Computed values

corundum (aluminum(III) oxide), complex formed by silicon at the aluminum position and carbon at the oxygen position (Si(Al)–C(O)), charge +2, spin 1/2, about C1 symmetry, nucleus: O with 3 Al at 1.88 to 2.00 Å and 1 Si at 1.92 Å, 2.75 Å from the atom with the most spin
functional: DD-PBE0 on HSE06 geometries
¹⁷O isotropic hyperfine coupling constant: -11.0 MHz
¹⁷O anisotropic HFCC A_aniso (A∥ = A_iso + 2A_aniso): -3.40 MHz
nuclear quadrupole coupling constant of ¹⁷O: 3.11 MHz
net spin within the atom's Voronoi cell: 0.019 electrons

monoclinic hafnium(IV) oxide, complex formed by niobium at the hafnium position and lanthanum at the hafnium position (Nb(Hf)–La(Hf)), charge +1, spin 1/2, about C1 symmetry, nucleus: O with 2 Hf at 2.04 to 2.09 Å, 1 O at 2.09 Å and 1 La at 2.35 Å, 2.09 Å from the atom with the most spin
functional: PBEsol on HSE06 geometries
¹⁷O isotropic hyperfine coupling constant: -37.0 MHz
¹⁷O anisotropic HFCC A_aniso (A∥ = A_iso + 2A_aniso): -65.5 MHz
nuclear quadrupole coupling constant of ¹⁷O: -6.08 MHz
net spin within the atom's Voronoi cell: 0.407 electrons

low quartz (silicon(IV) oxide), rhenium at the silicon position (Re(Si)), charge 0, spin 1/2, about C2 symmetry, nucleus: O with 1 Si at 1.63 Å and 1 Re at 1.86 Å, 1.86 Å from the atom with the most spin, mean of 2 alike
functional: DD-PBE0 on HSE06 geometries
¹⁷O isotropic hyperfine coupling constant: -0.72 MHz
¹⁷O anisotropic HFCC A_aniso (A∥ = A_iso + 2A_aniso): -8.94 MHz
nuclear quadrupole coupling constant of ¹⁷O: -3.95 MHz
net spin within the atom's Voronoi cell: 0.051 electrons

ordered Hf0.5Zr0.5O2 (Pc, #7), complex formed by the oxygen vacancy and tungsten at the hafnium position (V(O)–W(Hf)), polar orthorhombic phase, Hf and Zr in alternate (001) planes, charge 0, spin 1, on the O site with 2 Hf and 2 Zr at a mean 2.19 Å, about C1 symmetry, nucleus: O with 1 Hf at 2.14 Å, 2 Zr at 2.15 to 2.21 Å and 1 W at 2.17 Å, 2.17 Å from the atom with the most spin
functional: PBEsol on HSE06 geometries
¹⁷O isotropic hyperfine coupling constant: 2.73 MHz
¹⁷O anisotropic HFCC A_aniso (A∥ = A_iso + 2A_aniso): 1.57 MHz
nuclear quadrupole coupling constant of ¹⁷O: -2.93 MHz
net spin within the atom's Voronoi cell: 0.061 electrons

MgO (magnesium monoxide), complex formed by interstitial hydrogen and sodium at the magnesium position (H(i)–Na(Mg)), charge -1, spin 1/2, about C3v symmetry, nucleus: O with 1 H at 2.00 Å and 6 Mg at 2.05 to 2.19 Å, 2.0 Å from the atom with the most spin
functional: r2SCAN on HSE06 geometries
remark: this charge is never the stable one; in a test radical the isotropic part was over 25% off the all-electron value
¹⁷O isotropic hyperfine coupling constant: -78.1 MHz
¹⁷O anisotropic HFCC A_aniso (A∥ = A_iso + 2A_aniso): -16.6 MHz

monoclinic ZrO2 (P21/c), Mg on Zr's site next to Nb on Zr's site, charge -2, spin 1/2, about C1 symmetry, nucleus: O with 1 Nb at 2.00 Å, 1 Zr at 2.00 Å and 1 Mg at 2.04 Å, 2.0 Å from the atom with the most spin
functional: r2SCAN on HSE06 geometries
remark: in a test radical the isotropic part was over 25% off the all-electron value
¹⁷O isotropic hyperfine coupling constant: 1.49 MHz
¹⁷O anisotropic HFCC A_aniso (A∥ = A_iso + 2A_aniso): -2.08 MHz

beta-Ga2O3 (C2/m), S on O's site, charge +1, spin 1/2, on the O site with 3 Ga at a mean 1.91 Å, about C1 symmetry, nucleus: O with 3 Ga at 1.87 to 2.06 Å, 2.54 Å from the atom with the most spin
functional: PBEsol on HSE06 geometries
remark: this charge is never the stable one
¹⁷O isotropic hyperfine coupling constant: -53.9 MHz
¹⁷O anisotropic HFCC A_aniso (A∥ = A_iso + 2A_aniso): -38.8 MHz
nuclear quadrupole coupling constant of ¹⁷O: 3.52 MHz
net spin within the atom's Voronoi cell: 0.249 electrons